Calculated properties

Ti3Ni7As4 (space group #12) / DFT-r2SCAN / real dielectric function ε1(633 nm) 2.8 / optical dielectric constant (imaginary part, 633 nm) 25
NbMo2Cr (space group #216) / DFT-r2SCAN / real dielectric function ε1(633 nm) -3.8 / optical dielectric constant (imaginary part, 633 nm) 33
Mn2CoNi2PtAl2 (space group P-4m2) / DFT-r2SCAN / real dielectric function ε1(633 nm) 2.0 / optical dielectric constant (imaginary part, 633 nm) 13
LaSc2Ga3 (space group #123) / DFT-r2SCAN / real dielectric function ε1(633 nm) -4.3 / optical dielectric constant (imaginary part, 633 nm) 25